DFT results

LDA predicts that Ag₂Si in Immm, No. 71 (remark: without LO-TO splitting) has a highest phonon wavenumber at q = 0 (without LO–TO splitting) of 179 1/cm. r2SCAN predicts that MgHgTe2 in P3m1 (at 2 GPa) has a dilatation ΔV/V of -4.544 %. PBEsol gives Mg₃Cd₂ZnTe₆ in P3m1, No. 156 a lowest zone-center optical phonon frequency (negative if imaginary) of 20.13 1/cm. HSE06 gives LiLuC in F4̄3m, No. 216 a computed electronic band gap of 1.50 eV. LDA predicts that TaMoNiPt in Pmmm, No. 47 has an atomic volume of 14.2 Å3/atom. PBEsol gives Hg5S3SeTe in Imm2 a bulk modulus B0 of 54 GPa. optB88-vdW gives TiNbPd₄ in Pmmm, No. 47 a computed electronic band gap of 0.00 eV. CHGNet 0.3.0 (machine-learned potential) predicts that KLiCu₂Br₄ in I222, No. 23 (uniaxial strain ∥ [010]: -0.5%) (remark: without LO-TO splitting) has a highest phonon wavenumber at q = 0 (without LO–TO splitting) of 291 1/cm.